Simulation summary

Li-Ag-Sn compound Li₂AgSn (No. 216), (110) face / r²SCAN / surface energy σ: 0.76 J/m²
iron nickel germanide (Fe₃Ni₁₂Ge) (No. 123), (113) face / r²SCAN / surface energy σ: 2.25 J/m²
Ca2Pd6Sb (R-3m), (10-14) surface / r²SCAN / surface energy σ: 1.17 J/m²
thorium germanide (Th₃Ge₂) (No. 127), (111) face / r²SCAN / surface energy σ: 1.34 J/m²
alpha-BaZn₂As₂(012) surface / r²SCAN / surface energy σ: 0.67 J/m²
tin oxide (Sn₅O₆) (No. 14), (100) face / r2SCAN+rVV10 / surface energy σ: 0.21 J/m²
La-Ir-Ga compound LaIr₃Ga₂ (No. 191), (303̄1) face / r²SCAN / surface energy σ: 1.72 J/m²
lanthanum germanide (La₅Ge₆) (No. 65), (101) face / r²SCAN / surface energy σ: 0.78 J/m²